Computed values

Q: What does r2SCAN shifted to the HSE06 gap give for Sr2H3Br (P-3m1)?
A: The refractive index at 589 nm (across c) is 2.05 and the refractive index at 589 nm (along c) is 1.98.

Q: What does r²SCAN give for AlTa5B2 (I4/mcm)?
A: The computed band gap with spin-orbit coupling is 0.00 eV.

Q: What does r2SCAN shifted to the HSE06 gap give for Ag2F5 (P-1)?
A: The refractive index at 589 nm (at 34° from b) is 2.31, the refractive index at 589 nm (at 49° from a) is 3.43 and the refractive index at 589 nm (along c) is 4.12.

Q: What does r²SCAN give for Sn4Pt3NiBa2 (P-4m2)?
A: The resistivity times mean free path along worst axis is 41.2 ×10⁻¹⁶ Ω m².

Task: estimate the r²SCAN result for SnIn4Ag3Sr2 (P-4m2).
Answer: reflectance (450 nm) 57 %, reflectance (550 nm) 58 %, reflectance (633 nm) 56 % and reflectance (650 nm) 56 %

Q: What does r²SCAN give for In4NiLa (Cmcm)?
A: The states at the Fermi level per eV per atom of its element (La 5d) is 0.52, the states at the Fermi level per eV per atom of its element (La 4f) is 0.11, the states at the Fermi level per eV per atom of its element (Ni 3d) is 0.37, the states at the Fermi level per eV per atom of its element (In 5s) is 0.055 and the states at the Fermi level per eV per atom of its element (In 5p) is 0.23.

Q: What does r2SCAN+U give for Mn2ZnO4 (I4_1/a)?
A: The bulk over shear modulus is 2.96, the longitudinal sound speed is 6.88 km/s, the transverse sound speed is 3.32 km/s, the mean sound speed is 3.73 km/s, the Debye temperature is 504 K and the minimum lattice thermal conductivity is 1.5 W/(m K).

Q: What does r²SCAN give for Zr2Cu2Al3 (Cmcm)?
A: The reflectance (450 nm) is 47 %, the reflectance (550 nm) is 48 %, the reflectance (633 nm) is 53 % and the reflectance (650 nm) is 55 %.

Q: What does r²SCAN give for WGd3B7 (Cmcm)?
A: The states at Fermi level with spin-orbit coupling is 0.18 per eV per atom.

Task: estimate the r2SCAN+rVV10 result for In3Na3GeI8 (R-3m).
Answer: volume 38 Å³/atom

Q: What does r2SCAN+rVV10 give for ordered Hg0.5Zn0.5Te (P-4m2)?
A: The bulk modulus is 48 GPa.

Q: What does r²SCAN give for K2B10O14(OH)4·H2O (P-1)?
A: The electrons per atom (filled shells, K 3p) is 6.0, the band centre from the valence band top (filled shells, K 3p) is -10.59 eV, the electrons per atom (filled shells, H 1s) is 0.4, the band centre from the valence band top (filled shells, H 1s) is -6.25 eV, the electrons per atom (filled shells, B 2p) is 1.1 and the band centre from the valence band top (filled shells, B 2p) is -4.68 eV.

Task: estimate the r²SCAN result for Ba2CdO6H6 (P2_1/c).
Answer: energy above hull 0.0 meV/atom, cohesive energy 4.11 eV/atom and density 4.75 g/cm³

Task: estimate the r²SCAN result for ZnNi4Zr (F-43m).
Answer: elastic constant (C11) 269 GPa, elastic constant (C12) 147 GPa and elastic constant (C44) 91.6 GPa

Q: What does r²SCAN give for Pm3Nd2PrN6 (C2/m)?
A: The distance to the next valence band is 0.00 eV.

Task: estimate the r²SCAN result for Zn5Au4Ag (P4/mmm).
Answer: bulk modulus 130 GPa